Calculated properties

Crystal	Space group	System	Method	Result
VNbSnS6	Cm, No. 8	two-dimensional crystal, 1 ML	PBE+D3(BJ)	average nearest-neighbor distance ⟨d_NN⟩ 2.428 angstrom; thickness between the outermost atoms 3.045 angstrom; a 3.411 angstrom; lattice parameter b 18.20 angstrom
Ti2CN(0 1 0) slab	Pmmn, No. 59	thickness t = 8.5 Å	GGA-PBEsol	average nearest-neighbor distance ⟨d_NN⟩ 2.057 angstrom; extent of the slab's atomic coordinates along the surface normal 6.487 angstrom; closest atom–atom distance 1.968 angstrom
As4SeS5	-	two-dimensional crystal	GGA-PBEsol	average nearest-neighbor distance ⟨d_NN⟩ 2.280 angstrom; thickness between the outermost atoms 2.682 angstrom; a 4.121 angstrom; lattice parameter b 11.56 angstrom; mean interatomic distance between selenium and its 2 nearest neighbouring atoms 2.458 angstrom; mean interatomic distance between sulfur and its 2 nearest neighbouring atoms 2.286 angstrom
MoSnS4	Cm, No. 8	two-dimensional crystal, 1 ML	PBE+D3(BJ)	average nearest-neighbor distance ⟨d_NN⟩ 2.452 angstrom; thickness between the outermost atoms 3.138 angstrom; a 3.298 angstrom; lattice parameter b 6.221 angstrom